With r2SCAN meta-GGA, we obtain for the magnesium tungsten oxide Mg₃WO₆ [No. 14] a formation energy of -2.7 eV per atom.
With r²SCAN+rVV10, we obtain for the 2D heterostructure SiH/InSe a binding energy of 7.88 meV/Å², a spacing of 2.74 Å and an interface dipole of -0.00498 eV.